InIrO₄ (P2₁/c) by hybrid DFT (HSE06) → E_form -0.97 eV per atom
Ru₂Zn₃Y (Cmmm) by hybrid DFT (HSE06) → E_form -0.24 eV per atom
WMo₃SSe₇ (Pm) by r2SCAN+rVV10 → E_form -0.76 eV per atom
Mo₁₀TiTa (P1̄) by DFT (r2SCAN) → E_form -0.11 eV per atom